Relaxed structures from a DFT study of interstitial Si near the interface of HfO2/SiO2 on Si(001)

They can include metastable forms and reference structures, such as a clean host or a free molecule. Learned potentials proposed many of the starting structures, and made any amorphous part.

A periodic cell (H8Hf66O260Si245, charge +1, net moment 1 μB), relaxed in HSE06:
579
Lattice="10.8885 10.8885 0 -10.8885 10.8885 0 1.0762 -0.3654 37.9438" pbc="T T T"
O -8.024 13.611 0.149
O 2.868 13.615 0.129
O -2.55 8.115 0.188
O -2.556 18.995 0.198
Si -1.417 9.277 0.251
Si -6.85 14.737 0.293
Si 4.038 14.744 0.292
Si -1.42 20.154 0.275
Si 1.602 1.733 0.432
Si 2.021 7.067 0.356
Si -6.775 9.391 0.431
Si 4.127 9.394 0.426
Si 1.617 12.605 0.388
Si 2.014 17.946 0.397
Si -3.672 6.983 0.494
Si -3.675 17.855 0.485
Si -1.701 3.575 0.624
Si -3.381 12.684 0.583
Si 7.518 12.687 0.586
Si -1.704 14.456 0.608
Si 0.256 8.156 1.531
Si -8.053 10.943 1.624
Si 2.845 10.945 1.615
Si 0.25 19.039 1.557
Si 3.028 5.466 1.706
Si -5.242 8.195 1.746
Si 5.649 8.187 1.741
Si -2.4 10.903 1.711
Si 8.488 10.902 1.72
Si -5.212 13.67 1.666
Si 5.679 13.671 1.659
Si 3.035 16.347 1.728
Si -2.569 5.392 1.796
Si 0.118 13.639 1.825
Si -2.568 16.27 1.792
Si 0.11 2.766 1.864
Si -1.088 6.799 2.985
Si -9.352 9.535 3.002
Si 1.54 9.536 2.988
Si -3.844 9.57 3.046
Si 7.042 9.565 3.046
Si -6.611 12.266 2.98
Si 4.281 12.267 2.976
Si -1.096 17.678 2.994
Si 1.569 4.164 3.066
Si -6.533 6.799 3.126
Si 4.349 6.799 3.117
Si 1.565 15.035 3.058
Si -1.096 1.29 3.193
Si -3.954 4.111 3.153
Si -1.09 12.18 3.176
Si -3.953 14.997 3.154
Si -2.532 2.708 4.43
Si 0.22 5.493 4.433
Si -7.967 8.188 4.38
Si -2.471 8.163 4.364
Si 2.921 8.191 4.375
Si -5.25 10.914 4.379
Si 5.639 10.913 4.378
Si -7.953 13.63 4.373
Si -2.527 13.594 4.423
Si 2.936 13.625 4.372
Si 0.221 16.369 4.431
Si -2.475 19.049 4.367
Si -5.234 5.465 4.534
Si -10.623 10.836 4.495
Si 0.267 10.835 4.484
Si -5.239 16.355 4.528
Si -1.148 4.091 5.763
Si 4.261 4.079 5.795
Si -3.819 6.833 5.797
Si 1.577 6.845 5.771
Si -6.594 9.541 5.754
Si -1.141 9.496 5.785
Si 4.294 9.542 5.752
Si -9.274 12.26 5.781
Si -3.895 12.251 5.768
Si 1.616 12.256 5.779
Si 6.99 12.25 5.771
Si -1.148 14.976 5.763
Si 4.261 14.966 5.795
Si -3.825 17.721 5.796
Si 1.577 17.728 5.768
Si -1.143 20.382 5.789
Si 0.221 2.727 7.122
Si 2.918 5.47 7.125
Si -5.218 8.188 7.127
Si 5.67 8.19 7.128
Si -2.517 10.882 7.101
Si 8.372 10.884 7.103
Si -5.241 13.613 7.128
Si 0.222 13.613 7.12
Si 5.645 13.612 7.132
Si 2.92 16.358 7.124
Si -2.487 5.445 7.157
Si 0.216 8.156 7.156
Si -7.929 10.904 7.151
Si 2.961 10.903 7.152
Si -2.488 16.333 7.153
Si 0.216 19.042 7.154
Si -1.163 1.359 8.464
Si -3.882 4.078 8.487
Si 1.569 4.112 8.477
Si -6.586 6.808 8.48
Si -1.136 6.804 8.527
Si 4.304 6.807 8.478
Si -9.308 9.525 8.488
Si -3.854 9.544 8.489
Si 1.583 9.523 8.487
Si 7.039 9.544 8.49
Si -1.163 12.245 8.459
Si -6.564 12.262 8.512
Si 4.324 12.261 8.518
Si -3.882 14.967 8.484
Si 1.572 15 8.475
Si -1.135 17.691 8.524
Si 2.964 2.782 9.822
Si 5.658 5.445 9.848
Si -7.928 8.178 9.85
Si 2.963 8.175 9.849
Si 0.176 10.861 9.81
Si 11.067 10.865 9.817
Si -2.535 13.589 9.835
Si 8.355 13.591 9.842
Si 2.961 13.671 9.825
Si -5.235 5.443 9.85
Si 0.22 5.439 9.874
Si -2.519 8.173 9.866
Si 8.378 8.175 9.867
Si -5.19 10.902 9.86
Si 5.706 10.902 9.861
Si 0.224 16.328 9.87
Si 1.576 1.375 11.056
Si 1.572 12.256 11.05
Si -1.198 4.084 11.179
Si -3.901 6.816 11.21
Si 1.597 6.814 11.207
Si 6.999 6.814 11.206
Si -6.528 9.526 11.198
Si -1.174 9.532 11.246
Si 4.375 9.516 11.191
Si -1.192 14.967 11.165
Si 1.596 17.706 11.209
Si 4.324 4.105 11.255
Si 9.719 9.533 11.254
Si -3.855 12.239 11.268
Si 7.037 12.239 11.276
Si 4.321 14.994 11.261
Si 0.186 2.655 12.406
Si -7.915 10.973 12.397
Si 2.983 10.963 12.375
Si 0.174 13.529 12.398
Si -2.528 16.348 12.543
Si -2.548 5.464 12.556
Si 2.98 5.516 12.599
Si -5.211 8.166 12.64
Si 0.224 8.165 12.56
Si 5.699 8.164 12.642
Si -5.203 13.615 12.632
Si 5.682 13.613 12.639
Si 2.972 16.404 12.605
Si 0.235 19.06 12.572
Si -2.555 10.838 12.675
Si 8.343 10.842 12.686
Si 1.533 4.047 13.685
Si -9.213 9.607 13.748
Si 1.686 9.59 13.712
Si 1.53 14.911 13.669
Si -1.159 6.817 13.917
Si -6.602 12.214 13.914
Si -1.101 12.203 13.894
Si 4.289 12.189 13.905
Si 9.803 12.214 13.896
Si -1.14 17.689 13.913
Si -3.85 15.004 13.979
Si 7.012 15.012 14
Si -6.644 6.918 14.079
Si 4.272 6.897 14.067
Si -3.878 9.474 14.137
Si 7.032 9.467 14.153
Si 2.625 2.533 15.048
Si 0.045 5.18 15.047
Si 2.615 13.385 15.024
Si 0.055 16.04 15.041
Si -2.155 2.971 15.139
Si 0.562 11.059 15.108
Si 0.568 0.2 15.155
Si -7.592 8.813 15.233
Si 3.297 8.778 15.197
Si -5.769 10.422 15.213
Si 5.117 10.398 15.212
Si -2.162 13.844 15.161
Si -5.037 5.742 15.326
Si 5.899 5.728 15.307
Si -2.657 7.834 15.456
Si 8.273 7.821 15.466
O 1.576 1.406 15.593
O -1.048 4.084 15.644
O 1.564 12.26 15.581
O -1.041 14.949 15.646
O -3.837 6.756 15.758
O 7.079 6.757 15.761
H 0.857 16.653 16.122
H 0.814 5.799 16.15
O 3.037 3.369 16.381
O 3.034 14.22 16.358
O 0.28 10.215 16.494
O -2.753 13.085 16.485
O 8.181 13.073 16.457
H -5.485 10.849 16.613
H 5.378 10.831 16.615
O 0.314 21.17 16.564
O 5.256 5.265 16.726
O 2.511 8.692 16.674
O -8.338 8.779 16.729
O 5.173 16.23 16.755
O -2.005 8.07 16.958
O -1.927 18.922 16.954
Si 1.245 9.337 17.469
Si 1.294 20.315 17.551
Si 2.595 3.404 17.932
Si 2.582 14.244 17.903
O 6.488 14.341 17.937
O -0.892 5.893 18.036
Si -3 13.527 18.017
Si 7.893 13.54 17.972
O -0.74 16.766 17.983
O 1.075 3.995 18.093
O 0.343 8.187 18.145
O -4.457 14.236 18.068
O 1.08 14.84 18.097
Si 5.332 15.441 18.145
Si -1.11 7.488 18.184
Si -5.534 15.44 18.156
Si -1.013 18.347 18.174
O 0.397 19.133 18.188
O -1.683 14.378 18.448
O -1.651 3.433 18.472
O 2.61 12.732 18.462
O -8.173 12.798 18.515
O 3.826 4.226 18.623
O 3.833 15.002 18.618
Si -0.396 4.468 18.651
O 1.803 10.255 18.685
Si -0.379 15.338 18.656
O -9.03 10.341 18.765
O 7.562 12.272 18.883
O -3.162 12.256 18.976
O 5.996 5.492 19.313
O -4.977 5.447 19.363
Si 1.923 11.669 19.426
O -1.822 7.812 19.639
Si -8.774 11.735 19.551
O -1.728 18.492 19.639
O 7.159 9.851 19.886
O 0.51 12.28 19.925
O -4.118 10.053 20.035
O 0.728 1.532 20.069
O -0.211 4.68 20.235
Si 7.773 11.317 20.151
O 9.376 11.245 20.347
Si -3.244 11.405 20.332
O -0.228 15.484 20.252
O -1.679 11.12 20.748
Si 4.664 11.364 20.74
O 2.89 11.477 20.756
Si -4.56 5.13 20.892
O -7.867 11.525 20.866
Si -4.578 16.038 20.865
Si -0.388 1.146 21.138
O -3.119 4.482 21.199
Si -1.72 8.015 21.24
Hf 6.084 8.77 21.152
Si -0.369 11.917 21.237
Si -1.59 18.746 21.226
Hf -4.935 8.788 21.29
O -3.118 15.467 21.252
O -5.704 14.996 21.434
O -4.557 6.639 21.515
O 6.193 6.617 21.559
O 7.242 11.947 21.557
O -3.848 12.144 21.628
O 5.226 15 21.57
O -0.562 19.853 21.634
O 3.28 5.842 21.698
O -0.614 8.978 21.773
O 3.185 16.564 21.834
Hf -1.198 4.505 21.862
O -6.787 8.19 21.862
Hf -1.19 15.258 21.897
O -1.616 6.583 22.043
O 4.224 8.339 22.049
O 7.901 8.286 21.964
O -0.896 2.439 22.059
O 1.615 7.803 22.145
O -3.089 8.541 22.05
O -1.426 17.376 22.142
O 2.727 3.217 22.199
Si 3.814 4.398 22.211
O 0.699 11.118 22.192
O -0.793 13.21 22.154
O 1.517 18.57 22.185
O 0.199 0.32 22.402
Si 3.061 7.265 22.416
O 4.655 11.85 22.418
O 2.8 13.979 22.418
Si 3.857 15.195 22.371
Si 2.975 18.056 22.405
O -5.509 10.26 22.538
O 6.131 9.802 22.836
Hf -7.87 11.969 22.792
Hf 2.625 11.854 22.933
Hf 0.651 20.118 23.146
O 0.352 4.89 23.202
Hf 0.686 9.231 23.196
O 0.334 15.702 23.211
Hf -3.337 6.71 23.328
O -8.338 9.975 23.254
Hf -3.314 17.464 23.271
Hf 6.554 11.721 23.385
Hf -4.411 11.79 23.493
O 2.626 9.905 23.551
O -6.115 12.83 23.573
O 1.507 1.876 23.806
O -4.499 5.147 23.841
O -4.511 15.867 23.778
O 3.768 4.617 23.869
O -2.086 4.893 23.96
O -5.036 7.702 24.037
O 1.235 12.864 23.958
O -2.628 12.979 24.032
O 3.839 15.421 24.034
O -2.106 15.748 23.992
Hf -0.522 1.548 24.058
O 3.373 7.226 24.092
Hf 4.635 9.123 24.087
Hf -6.518 9.242 24.099
O 3.324 18.115 24.072
Hf 1.787 3.877 24.216
O 8.289 12.77 24.217
O 5.938 7.554 24.261
Hf 1.742 14.799 24.293
O 5.817 13.288 24.423
Hf -0.683 12.609 24.516
O 0.553 7.816 24.689
O -0.335 10.628 24.688
O 0.51 18.742 24.686
Hf -0.484 6.035 24.816
O -2.15 7.451 24.797
O 10.535 10.583 24.77
Hf -0.531 16.92 24.77
O -2.199 18.297 24.785
O -4.812 10.218 24.861
Hf 7.382 14.566 24.903
Hf 5.016 5.874 25.018
O 3.477 11.824 24.976
Hf 5.004 16.943 25.04
O -7.317 11.255 25.079
Hf -3.52 14.57 25.054
O 5.981 10.529 25.195
O 0.033 3.145 25.305
O 1.385 5.548 25.519
O -4.427 12.584 25.54
O -0.027 14.265 25.51
O 1.346 16.474 25.485
Hf -6.452 13.047 25.744
O 2.636 3.033 25.944
Hf 4.39 13.422 25.879
Hf 2.195 7.428 25.983
O -7.25 8.815 26.014
O 3.746 9.003 25.983
O -5.434 14.875 25.96
Hf 2.093 18.26 26.044
O 2.57 14.116 26.08
O 5.597 15.119 26.076
O 6.77 6.019 26.292
O -4.223 6.432 26.342
O -2.442 9.828 26.354
O 3.776 6.165 26.552
O 3.715 16.996 26.568
O -1.087 6.08 26.715
O 8.412 9.757 26.687
Hf -4.203 10.684 26.719
Hf 2.905 10.693 26.731
O -1.195 12.316 26.726
O -1.155 16.838 26.662
O -2.993 3.738 26.843
Hf 8.245 7.494 26.773
Hf -2.625 7.712 26.767
O 1.314 9.241 26.761
Hf -0.493 10.324 26.754
Hf 10.358 10.386 26.811
O 1.26 11.779 26.792
O 1.35 0.773 26.871
Hf -7.98 10.473 26.925
O 1.171 20.02 26.898
O 9.852 12.332 27.004
O -2.984 14.543 26.956
Hf 6.518 10.395 27.106
Hf 0.879 2.7 27.171
O 4.588 12.006 27.324
Hf 0.905 13.718 27.327
O -6.265 11.718 27.357
O 6.457 8.422 27.494
O -4.43 8.878 27.593
O -0.894 8.338 27.745
Hf -4.389 5.06 27.864
Hf -4.438 15.677 27.94
O -0.994 18.802 28.039
O 1.953 7.04 28.059
O 7.122 12.091 28.089
O 1.907 17.854 28.122
O -0.589 3.886 28.207
O -3.699 11.946 28.227
O 2.141 3.83 28.331
Hf -2.101 13.267 28.328
Hf 8.783 13.385 28.298
O -0.625 14.754 28.287
O 4.84 14.676 28.419
Hf 3.269 5.495 28.459
O -2.858 6.301 28.54
O -6.05 14.441 28.473
O 2.187 14.798 28.465
Hf 3.343 16.475 28.569
O -2.969 17.024 28.609
Hf -0.981 5.797 28.767
O 2.631 9.933 28.773
O -0.301 10.512 28.825
Hf -1.033 16.724 28.808
O 5.163 6.203 28.907
O -5.674 6.46 28.873
Hf 0.798 8.635 28.894
O -8.198 9.722 28.88
O 10.529 10.34 28.892
Hf 0.74 19.406 28.995
O 5.389 10.165 29.106
Hf 5.593 13.017 29.148
Hf -5.356 12.691 29.266
O 0.975 12.811 29.349
O 0.88 1.89 29.382
Hf 5.833 8.064 29.38
Hf -5.146 8.407 29.431
O -3.612 14.282 29.411
O 7.265 14.45 29.367
O -5.566 10.504 29.715
O -7.24 12.375 29.926
O 3.868 12.387 29.941
O 0.057 7.05 29.962
O 0.111 17.828 30.137
Hf 2.328 2.996 30.207
O -1.617 12.768 30.247
O 9.175 12.777 30.209
Hf 3.712 10.324 30.312
Hf 2.403 13.866 30.289
O 2.82 5.153 30.352
O 7.438 8.249 30.382
O -3.52 8.281 30.386
O 3.01 16.008 30.464
Hf -7.401 10.353 30.554
Hf 0.015 11.437 30.585
Hf 10.835 11.4 30.58
O -1.327 4.662 30.74
O 4.45 8.465 30.797
O 0.854 9.41 30.823
O -1.377 15.561 30.799
O -6.536 8.49 30.911
O 0.877 20.266 30.893
O 5.855 13.503 31.223
O -5.053 13.353 31.269
Hf -2.969 14.131 31.392
Hf 7.926 14.172 31.388
O 1.888 0.847 31.636
O 1.97 11.842 31.552
O 1.064 14.629 31.641
O 1.065 3.695 31.691
O 3.525 3.442 32.021
Si -0.296 4.52 31.972
Si -3.177 8.443 31.953
Si 7.717 8.451 31.954
Si -0.313 15.408 31.994
O -3.794 4.977 32.077
Hf 0.258 7.925 32.11
O 3.496 14.266 32.146
O -3.849 15.817 32.066
O 2.403 7.27 32.21
O -1.72 7.862 32.185
Hf 0.269 18.772 32.176
O -3.405 9.984 32.343
O 7.423 9.998 32.311
O -0.988 11.013 32.282
O 9.832 11.038 32.272
O 2.387 18.122 32.297
O -1.719 18.793 32.257
Hf 2.535 5.235 32.44
O 0.365 5.87 32.532
O 3.264 9.892 32.513
Si -6.085 13.503 32.526
Si 4.865 13.524 32.538
Hf 2.517 16.103 32.504
O -3.05 12.618 32.635
O 7.777 12.643 32.618
O 0.345 16.72 32.648
O 6.497 7.614 32.733
O -7.708 9.859 32.727
O -4.383 7.625 32.762
O 4.723 5.994 32.921
Hf 4.055 8.002 32.928
Si -2.452 11.162 32.942
Si 8.368 11.182 32.927
Si 2.815 11.408 32.896
O -6.701 12.049 32.91
O 4.339 12.024 32.87
Hf -6.835 7.979 32.991
Si -8.193 11.379 33.024
O 4.74 16.869 32.967
O -1.117 3.638 33.085
Si -4.501 5.973 33.102
Si 6.378 5.96 33.084
O -1.087 14.471 33.094
O 0.289 8.737 33.903
O -5.484 14.22 33.857
O 5.473 14.234 33.867
O 0.306 19.63 33.953
O 2.005 11.668 34.24
O 1.884 0.791 34.346
O 2.429 5.267 34.392
O -3.691 5.868 34.508
O 8.235 10.991 34.542
O 2.453 16.117 34.455
O -3.682 16.752 34.483
O -2.604 10.98 34.56
Si -0.899 3.465 34.752
O 3.412 7.679 34.768
Si -0.879 14.318 34.754
O 3.426 18.53 34.841
O 0.623 2.912 35.094
O 0.644 13.737 35.069
O -1.626 7.485 35.231
O -1.615 18.353 35.248
O 3.475 2.54 35.343
O -1.252 4.936 35.297
O -2.081 13.403 35.278
O 3.507 13.434 35.315
O 8.797 13.415 35.252
O -1.243 15.799 35.284
Si 2.448 6.512 35.419
Si -0.14 8.171 35.35
Si 1.993 12.811 35.41
Si -5.786 13.686 35.387
Si 5.124 13.706 35.392
Si -0.13 19.042 35.384
Si 1.945 1.966 35.473
Si -2.401 6.086 35.483
O -4.683 12.474 35.502
O 6.208 12.484 35.538
Si -2.391 16.951 35.472
Si 2.454 17.37 35.473
Si -3.072 12.147 35.575
Si 7.815 12.158 35.578
O 0.946 7.034 35.706
O 0.947 17.895 35.741
O -0.093 9.243 36.594
O -5.455 14.683 36.631
O 5.439 14.708 36.635
O -0.085 20.119 36.624
O 1.86 1.273 36.929
O 2.887 5.945 36.872
O 1.915 12.103 36.864
O 2.869 16.8 36.931
O -3.025 6.022 36.974
O -3.021 16.888 36.964
O -2.756 11.689 37.076
O 8.172 11.695 37.067
H -0.155 3.623 37.23
H -5.057 9.594 37.159
H 5.854 9.604 37.161
H -0.165 14.507 37.212
O -6.784 7.894 37.908
O 4.116 7.905 37.884
